First-principles data

According to r2SCAN, orthorhombic Co1 Ni1 Sc3 (Pmmn) has a mean Bader charge on scandium atoms of 1.35 e, a mean Bader charge on cobalt atoms of -2.06 e and a mean Bader charge on nickel atoms of -1.99 e. According to r2SCAN, orthorhombic In1 N1 Sc4 Sn1 (Cmcm) has a mean Bader charge on scandium atoms of 1.52 e, a mean Bader charge on indium atoms of -2.04 e, a mean Bader charge on tin atoms of -2.06 e and a mean Bader charge on nitrogen atoms of -2.00 e. According to r²SCAN+U, rhombohedral Ce1 I6 In2 Na1 (R3) has a mean Bader charge on sodium atoms of 0.88 e, a mean Bader charge on cerium atoms of 1.86 e, a mean Bader charge on indium atoms of 0.67 e and a mean Bader charge on iodine atoms of -0.68 e. At the r2SCAN level, SrZnSn2 (P21/m) shows a mean Bader charge on strontium atoms of 1.39 e, a mean Bader charge on zinc atoms of -0.19 e and a mean Bader charge on tin atoms of -0.60 e. At the r2SCAN level, tetragonal In1 Ru5 V4 (P4/mmm) shows a mean Bader charge on vanadium atoms of 1.14 e, a mean Bader charge on ruthenium atoms of -0.99 e and a mean Bader charge on indium atoms of 0.38 e. According to r2SCAN, monoclinic As1 Li1 O6 Si2 (C2/c) has a mean Bader charge on lithium atoms of 0.91 e, a mean Bader charge on silicon atoms of 3.33 e, a mean Bader charge on arsenic atoms of 1.87 e and a mean Bader charge on oxygen atoms of -1.57 e. At the r2SCAN level, orthorhombic Ba6 Rh2 Se1 (Pnnm) shows a mean Bader charge on barium atoms of 0.88 e, a mean Bader charge on rhodium atoms of -1.91 e and a mean Bader charge on selenium atoms of -1.48 e. At the r2SCAN level, Co2Ir (Cm) shows a mean Bader charge on cobalt atoms of 0.27 e and a mean Bader charge on iridium atoms of -0.55 e. At the r2SCAN level, tetragonal La2 Pd1 Rh4 Sn3 (P4̄m2) shows a mean Bader charge on lanthanum atoms of 1.52 e, a mean Bader charge on rhodium atoms of -0.81 e, a mean Bader charge on palladium atoms of -0.55 e and a mean Bader charge on tin atoms of 0.25 e. According to r2SCAN, Co2Zn3Si (Fd-3m) has a mean Bader charge on cobalt atoms of -0.50 e, a mean Bader charge on zinc atoms of 0.22 e and a mean Bader charge on silicon atoms of 0.34 e. According to r2SCAN, Zr4AlGe (I422) has a mean Bader charge on zirconium atoms of 0.75 e, a mean Bader charge on aluminum atoms of -0.92 e and a mean Bader charge on germanium atoms of -2.07 e. According to r2SCAN, YFeSi2 (P21/m) has a mean Bader charge on yttrium atoms of 1.66 e, a mean Bader charge on iron atoms of -0.67 e and a mean Bader charge on silicon atoms of -0.49 e. According to r2SCAN, cubic Bi1 Ir1 Sc1 (F4̄3m) has a mean Bader charge on scandium atoms of 1.62 e, a mean Bader charge on iridium atoms of -1.64 e and a mean Bader charge on bismuth atoms of 0.02 e. According to r²SCAN+rVV10, monoclinic Au1 Bi2 Pt1 Sr1 (P2₁/m) has a mean Bader charge on strontium atoms of 1.46 e, a mean Bader charge on platinum atoms of -1.17 e, a mean Bader charge on gold atoms of -0.68 e and a mean Bader charge on bismuth atoms of 0.20 e. According to r2SCAN, Y2Cu7Al12 (P-3) has a mean Bader charge on yttrium atoms of 1.67 e, a mean Bader charge on copper atoms of -2.67 e and a mean Bader charge on aluminum atoms of 1.28 e. At the r²SCAN+rVV10 level, orthorhombic Cu1 Se3 Te1 Tl1 (Cmcm) shows a mean Bader charge on thallium atoms of 0.55 e, a mean Bader charge on copper atoms of 0.40 e, a mean Bader charge on tellurium atoms of 0.77 e and a mean Bader charge on selenium atoms of -0.57 e.